[r2SCAN + spin-orbit coupling] KLiMnN2 (space group C2/m): orbital moments (spins along b, Mn) = -0.007 μB, orbital moments (spins along [0.47 0 1], Mn) = -0.008 μB
[r2SCAN + spin-orbit coupling] L10 iron palladium (space group P4/mmm): orbital moments (spins along c, Fe) = 0.064 μB, orbital moments (spins along c, Pd) = 0.032 μB, orbital moments (spins along a, Fe) = 0.056 μB, orbital moments (spins along a, Pd) = 0.034 μB
[r2SCAN + spin-orbit coupling] MnPd3Pt2 (space group Cmmm): orbital moments (spins along b, Mn) = 0.024 μB, orbital moments (spins along b, Pt) = 0.014 μB, orbital moments (spins along a, Mn) = 0.036 μB, orbital moments (spins along a, Pt) = -0.002 μB
[r2SCAN + spin-orbit coupling] Pd4Au (space group Immm): orbital moments (spins along a, Au) = 0.019 μB
[r2SCAN + spin-orbit coupling] La3Fe4Ga4 (space group I-43m): orbital moments (spins along [1 0 −1], Fe) = 0.056 μB, orbital moments (spins along [1 0 −1], Ga) = -0.002 μB, orbital moments (spins along b, Fe) = 0.053 μB, orbital moments (spins along b, Ga) = -0.002 μB
[r2SCAN + spin-orbit coupling] InHfRuO6 (space group P42nm): orbital moments (spins along c, Ru) = -0.013 μB, orbital moments (spins along a, Ru) = -0.023 μB
[r2SCAN + spin-orbit coupling] FeCoNiPt (space group Pmmm): orbital moments (spins along c, Fe) = 0.063 μB, orbital moments (spins along c, Ni) = 0.013 μB, orbital moments (spins along b, Fe) = 0.061 μB, orbital moments (spins along b, Co) = 0.073 μB
[r2SCAN + spin-orbit coupling] Ta4MnNi (space group I422): orbital moments (spins along c, Ta) = -0.006 μB, orbital moments (spins along c, Mn) = -0.004 μB, orbital moments (spins along c, Ni) = 0.015 μB, orbital moments (spins along a, Ta) = -0.014 μB
[r2SCAN + spin-orbit coupling] WFeRhPt (space group I-4m2): orbital moments (spins along a, Rh) = 0.001 μB
[r2SCAN + spin-orbit coupling] NbFe2B (space group Cmcm): orbital moments (spins along a, Fe) = 0.048 μB, orbital moments (spins along a, B) = -0.003 μB, orbital moments (spins along c, Fe) = 0.047 μB, orbital moments (spins along c, B) = -0.001 μB
[r2SCAN + spin-orbit coupling] Na2FeH2F8 (space group C2/m): orbital moments (spins along [−0.78 0 1], Fe) = -0.007 μB, orbital moments (spins along b, Fe) = 0.011 μB
[r2SCAN + spin-orbit coupling] SrMnN2 (space group P21/c): orbital moments (spins along [−0.37 0 1], Mn) = -0.011 μB, orbital moments (spins along [403], Mn) = -0.013 μB
[r2SCAN + spin-orbit coupling] TiVAs2 (space group P-3m1): orbital moments (spins along [−0.06 −0.11 1], V) = -0.032 μB
[r2SCAN + spin-orbit coupling] NiMnSe4 (space group P2/m): orbital moments (spins along [−0.45 0 1], Mn) = 0.029 μB, orbital moments (spins along b, Mn) = 0.022 μB
[r2SCAN + spin-orbit coupling] Fe2Ni7 (space group P-31m): orbital moments (spins along c, Fe) = 0.058 μB, orbital moments (spins along [1 −1 0], Fe) = 0.049 μB
[r2SCAN + spin-orbit coupling] MnIrSe4 (space group P2/m): orbital moments (spins along [1 0 0.30], Mn) = 0.014 μB, orbital moments (spins along [−0.42 0 1], Mn) = 0.023 μB
[r2SCAN + spin-orbit coupling] gadolinium pyrogermanate (space group C2/m): orbital moments (spins along [−0.08 0 1], Gd) = 0.016 μB, orbital moments (spins along b, Gd) = 0.015 μB
[r2SCAN + spin-orbit coupling] LiGdCr2O8 (space group I-4m2): orbital moments (spins along c, Gd) = 0.014 μB, orbital moments (spins along a, Gd) = 0.014 μB
[r2SCAN + spin-orbit coupling] WMnP2 (space group P63/mmc): orbital moments (spins along c, Mn) = 0.096 μB, orbital moments (spins along c, P) = 0.002 μB, orbital moments (spins along a, Mn) = 0.044 μB, orbital moments (spins along a, P) = 0.002 μB
[r2SCAN + spin-orbit coupling] MnCo2Ru (space group P4/mmm): orbital moments (spins along c, Mn) = 0.023 μB, orbital moments (spins along c, Ru) = 0.067 μB, orbital moments (spins along a, Mn) = 0.016 μB, orbital moments (spins along a, Ru) = 0.060 μB
[r2SCAN + spin-orbit coupling] YMnInS3 (space group Cmcm): orbital moments (spins along [0.13 1 0], Mn) = 0.008 μB, orbital moments (spins along c, Mn) = 0.005 μB
[r2SCAN + spin-orbit coupling] MnPd7 (space group Cmmm): orbital moments (spins along a, Mn) = 0.015 μB, orbital moments (spins along b, Mn) = 0.015 μB
[r2SCAN + spin-orbit coupling] Ti6MnBi2 (space group P-62m): orbital moments (spins along c, Mn) = 0.005 μB, orbital moments (spins along b, Mn) = 0.003 μB
[r2SCAN + spin-orbit coupling] MoPt9Zn2 (space group P4/mmm): orbital moments (spins along c, Mo) = 0.028 μB, orbital moments (spins along a, Mo) = 0.022 μB